## perovskite GdScO3, (111) film at +2% biaxial strain, space group P21/c
r2SCAN+rVV10 results
remark: not checked against measurements
average bond length at the Gd sites: 2.358 Å
d_min of Gd bonds: 2.256 Å
effective CN of Gd atoms: 5.9
largest deviation of Gd from its ideal lattice site: 0.36 Å
average bond length at the Sc sites: 2.103 Å
d_min of Sc bonds: 2.074 Å